Computed values

- TaNbSn in No. 107, (100) surface plane, 12.3 Å thick film: DFT-r2SCAN mean distance to the nearest neighbour 2.821 Å, distance between the film's outermost nuclei 10.97 Å, shortest distance between two atoms 2.682 Å
- SrIrNiSb2 in No. 129, (100) surface plane, 11.4 Å thick film: DFT-r2SCAN mean distance to the nearest neighbour 2.675 Å, distance between the film's outermost nuclei 9.790 Å, shortest distance between two atoms 2.434 Å
- Nb2AgF12 in No. 2, sheet, 1 ML: r2SCAN+D3(BJ) mean distance to the nearest neighbour 1.917 Å, height between the outermost atoms 7.787 Å, lattice constant a 5.006 Å, lattice constant b 5.467 Å
- YCuIn in No. 189, (10-10) surface plane, 19.3 Å thick film: DFT-r2SCAN mean distance to the nearest neighbour 2.813 Å, distance between the film's outermost nuclei 17.85 Å, shortest distance between two atoms 2.717 Å
- Ti2In5 in No. 127, (100) surface plane, 14.9 Å thick film: DFT-r2SCAN mean distance to the nearest neighbour 2.922 Å, distance between the film's outermost nuclei 14.19 Å, shortest distance between two atoms 2.858 Å
- W3CrB4 in No. 44, (100) surface plane, 4.6 Å thick film: DFT-r2SCAN mean distance to the nearest neighbour 2.026 Å, distance between the film's outermost nuclei 3.099 Å, shortest distance between two atoms 1.794 Å
- Nb5Al in Cmmm, (010) surface, 20.4 Å film: DFT-r2SCAN mean distance to the nearest neighbour 2.793 Å, distance between the film's outermost nuclei 18.12 Å, shortest distance between two atoms 2.715 Å
- Fe3Co2Ni3 in No. 99, (110) surface plane, 6.9 Å thick film: DFT-PBEsol mean distance to the nearest neighbour 2.396 Å, distance between the film's outermost nuclei 5.281 Å, shortest distance between two atoms 2.347 Å
- Nb5VW4 in No. 123, (101) surface plane, 9.4 Å thick film: DFT-r2SCAN mean distance to the nearest neighbour 2.677 Å, distance between the film's outermost nuclei 8.493 Å, shortest distance between two atoms 2.572 Å
- RhBiSe in P213, (001) surface, 9.4 Å film: DFT-r2SCAN mean distance to the nearest neighbour 2.513 Å, distance between the film's outermost nuclei 7.950 Å, shortest distance between two atoms 2.375 Å
- Hf3TiSe8 in No. 166, sheet, 1 ML: HSE06+D3 mean distance to the nearest neighbour 2.608 Å, height between the outermost atoms 3.150 Å, lattice constant a 7.393 Å
- Bi4SeTe5 in No. 12, (010) surface plane, 4.3 Å thick film: DFT-PBEsol mean distance to the nearest neighbour 2.837 Å, distance between the film's outermost nuclei 4.713 Å, shortest distance between two atoms 2.764 Å